[PBEsol+D3(BJ)] alpha-BeCl₂ (Ibam, no. 72), neutral interstitial Be, 30-atom cell, Be-rich growth conditions (remark: doubtful: it includes the strain energy of another functional's geometry): formation energy = 2.87 eV
[DFT (PBE)] monoclinic LuScSi₂O₇ (C2, no. 5), neutral O monovacancy (site 3 of 4), 33-atom supercell, elemental reference states (remark: doubtful: it includes the strain energy of another functional's geometry): formation energy = 5.04 eV
[DFT (PBEsol)] tetragonal BiInH₆ (P4/mmm, no. 123), neutral H monovacancy (next to 2 In), 32-atom supercell, elemental reference states: formation energy = -0.27 eV
[DFT (LDA)] trigonal Mo₄S₃Se₃Te₂ (P3m1, no. 156), neutral Te on the Se site (site 1 of 3), 36-atom supercell, elemental reference states (remark: doubtful: it includes the strain energy of another functional's geometry): formation energy = 0.81 eV